First-principles data

r2SCAN meta-GGA gives Zr2NiGeSi (#12) an interband ε2 (3 eV) of 16 and an interband ε2 (5 eV) of 11. r2SCAN+rVV10 gives Cs4ThNp3Se8 (#166) a plasma frequency of 1.49 eV, a rms Fermi velocity of 2.89 ×10⁵ m/s, a resistivity times mean free path of 68.5 ×10⁻¹⁶ Ω m², a lowest plasma frequency of 1.17 eV, a highest plasma frequency of 1.62 eV and a resistivity times mean free path along best axis of 59.4 ×10⁻¹⁶ Ω m².